Computed values

Compound	Space group	Method	Remark	Heat of formation [eV per atom]	observed
chalcopyrite MgSiN2	I-42d	MACE-MPA-0+D3(BJ) (machine-learned potential)	-	-1.3	-
tetragonal rubidium titanium fluoride (Rb3TiF7)	P4/mbm	PET-MAD-S 1.6 (machine-learned potential)	-	-3.4	-
VIr2NiSi4	P4/mmm	PW91	doubtful: it includes the strain energy of another functional's geometry	-0.3	-
hexagonal Al2B2N3As	P-6m2	r2SCAN meta-GGA	doubtful: it includes the strain energy of another functional's geometry	-0.2	-
monoclinic magnesium manganese oxide (Mg2Mn3O8)	C2/m	GGA-PBEsol	-	-2.1	-
AlTaO4	R-3m	GGA-PBE	-	-2.5	-
monoclinic AsP4TaO10	Pc	GGA-PBE	-	-1.6	-
PbGe9	Imm2	PBE+SOC	doubtful: it includes the strain energy of another functional's geometry	0.1	-
trigonal indium gallium aluminum nitride (InGaAlN3)	P3m1	PET-MAD-S 1.6 (machine-learned potential)	-	-0.7	-
monoclinic Ir-Pt-Ni-Al compound Ir2PtNiAl4	Pm	r2SCAN meta-GGA	doubtful: it includes the strain energy of another functional's geometry	-0.8	-
WCrN	P4/nmm	WC	doubtful: it includes the strain energy of another functional's geometry	-0.4	-
γ-Zn3P2O8	-	MACE-MPA-0 (machine-learned potential)	-	-2.1	Zn3P2O8 (phase not stated): formation enthalpy = -2892 kJ/mol (298 K)